Calculated properties

Crystal, Case, Functional, Remark, Result
wurtzite AlN alloyed with Y at 33.3% of the cation sites, "(0001) film biaxially strained by +1%, one Al32Y16N48 SQS, P reversal in 48 f.u., lowest path found, path unconstrained", r2SCAN+rVV10, not checked against measurements, switching barrier 29.7 meV per formula unit
"zinc- and hafnium-codoped wurtzite GaN, with 16.7% and 16.7% of cation sites occupied, respectively", "(0001)-oriented film at +2% epitaxial strain, biaxial, one Ga32Zn8Hf8N48 special quasirandom structure, uniform switching through the hexagonal layered (h-BN-type) phase", r2SCAN+rVV10, not checked against measurements, "switching barrier 284.7 meV per formula unit; energy of the reversed state relative to the start, with the dopants left in place -3.3 meV per formula unit; spontaneous polarization (half the charge switched along c) 113.6 μC/cm²"
polar orthorhombic (Pca21) ZrO2 with La on 6.25% of the cation sites and compensating vacancies on 1.56% of the O sites, "(001) film at -3% biaxial strain, one quasi-random Zr30La2O63 cell, lowest unconstrained path found for polarization reversal in 32 formula units", r2SCAN+rVV10, not checked against measurements; the path passes a structure below both polar states, switching barrier 22.5 meV per formula unit
polar orthorhombic (Pca21) Hf0.5Zr0.5O2, "(011) film, -1% biaxial strain, Hf16Zr16O64 SQS cell, homogeneous polarization switching via Pbcm with O crossing the cation planes", r2SCAN, not checked against measurements, switching barrier 161.6 meV per formula unit; spontaneous polarization (half the charge switched along c) 67.3 μC/cm²